Calculated properties

CsCa(CO3)F (space group P-6m2) by r2SCAN -> magnetic moment 0.00 μB/atom
ordered RbZnAs0.5P0.5 (space group P-6m2) by r2SCAN+rVV10 -> magnetic moment 0.00 μB/atom
Ta3Co2Ru4B6 (space group P1) by r2SCAN -> magnetic moment 0.03 μB/atom
CuS (space group F-43m) by r2SCAN+rVV10 -> magnetic moment 0.00 μB/atom
Y3ScS2Cl4 (space group P3m1) by r2SCAN+rVV10 -> magnetic moment 0.00 μB/atom
Ca7Mg5Te4O24 (space group P-4) by r2SCAN -> magnetic moment 0.00 μB/atom
HoCuAs2 (space group P4/nmm) by r2SCAN (remark: 4f moments left out) -> magnetic moment 0.00 μB/atom
LaY2IrCl3 (space group P21/m) by r2SCAN -> magnetic moment 0.00 μB/atom
K2Zn5Sb4 (space group I-42m) by r2SCAN -> magnetic moment 0.00 μB/atom
BaGe2 (space group Cmcm) by r2SCAN -> magnetic moment 0.00 μB/atom
ScGaP2 (space group R3m) by r2SCAN -> magnetic moment 0.00 μB/atom
Ca2NiIrN2 (space group Pmmm) by r2SCAN -> magnetic moment 0.00 μB/atom
AlSCl (space group Pnma) by r2SCAN+rVV10 -> magnetic moment 0.00 μB/atom
NbZnGa2 (space group P4/mmm) by r2SCAN -> magnetic moment 0.00 μB/atom
Rb2Al2Sb2O7 (space group P-3m1) by HSE06 -> magnetic moment 0.00 μB/atom
BaNiP (space group P6_3/mmc) by r2SCAN -> magnetic moment 0.00 μB/atom
CuMo3Te3I (space group P-1) by r2SCAN+D4 -> magnetic moment 0.00 μB/atom
YBe2Al3 (space group P6/mmm) by r2SCAN -> magnetic moment 0.00 μB/atom
Pd2HgH2 (space group I4/mmm) by r2SCAN -> magnetic moment 0.00 μB/atom
SrAg2Br4 (space group I4/mmm) by r2SCAN -> magnetic moment 0.00 μB/atom
Zr2Be2P3 (space group R-3m) by r2SCAN -> magnetic moment 0.00 μB/atom
CsPtAg (space group P-6m2) by r2SCAN -> magnetic moment 0.00 μB/atom
zircon-type PbThV2O8 (space group I-4m2) by r2SCAN -> magnetic moment 0.00 μB/atom
ordered KBr0.5Cl2.5 (space group C2/m) by r2SCAN+rVV10 -> magnetic moment 0.00 μB/atom
Rb4HgC16 (space group P-3m1) by r2SCAN -> magnetic moment 0.00 μB/atom
PaOs3 (space group Pm-3m) by PBEsol -> magnetic moment 0.00 μB/atom
CsB3O5 (space group P212121) by r2SCAN -> magnetic moment 0.00 μB/atom
YTe (space group Pm-3m) by PBEsol -> magnetic moment 0.20 μB/atom
Sc2B (space group R-3m) by PBEsol -> magnetic moment 0.00 μB/atom
CaLaSnH (space group P4/nmm) by r2SCAN -> magnetic moment 0.00 μB/atom
AgTmGe2S4 (space group Cm) by r2SCAN+rVV10 (remark: 4f moments left out) -> magnetic moment 0.00 μB/atom
ScPd3B (space group Pm-3m) by r2SCAN -> magnetic moment 0.00 μB/atom